Computed values

RPBE predicts that Al substituting for Ir at the Σ3 (112)[1-10] symmetric tilt grain boundary in CsCl-type IrAl (one antisite atom per 0.88 nm²) (remark: not checked against measurements) has a segregation energy from a substitutional site in bulk IrAl (negative if bound) (most stable site) of -1.04 eV.